DFT results

r²SCAN predicts that monoclinic Sr6S5 (C2/m) has a ⟨d⟩ from the Sr site to its 5 NNs of 3.022 Å.